{"formula": "HfZrS4", "case": "sheet, +3% biaxial strain in its plane", "xc": "LAK", "E_vac − E_CBM [eV]": 5.01}